First-principles data

CaScHf3N5 (space group C2/m, no. 12) was studied in r2SCAN, where its formation energy from the elements equals -1.9 eV atom⁻¹. Within HSE06, CaRh2O4 (space group Pnma) is found to have a formation energy from the elements of -1.6 eV atom⁻¹. Within r2SCAN+U, Ba4FeMo3O16 (space group P-4, no. 81) is found to have a formation energy from the elements of -2.4 eV atom⁻¹. Within r2SCAN, GeO (space group P212121) is found to have a formation energy from the elements of -1.2 eV atom⁻¹. Experimentally, GeO (phase not stated) has a formation enthalpy of -62.6 kcal/mol, or -1.36 eV/atom (298.15 K, brown form). K3Y3AgMgGaSe3S6 (space group P1) was studied in r2SCAN, where its formation energy from the elements equals -1.7 eV atom⁻¹. Within r2SCAN+rVV10, In3TaSe4 (space group I-43m, no. 217) is found to have a formation energy from the elements of -0.5 eV atom⁻¹. Within r2SCAN, MgIr2Ge (space group Fm-3m, no. 225) is found to have a formation energy from the elements of -0.4 eV atom⁻¹. Y4Ga2O9 (space group P21/c, no. 14) was studied in r2SCAN+rVV10, where its formation energy from the elements equals -3.3 eV atom⁻¹.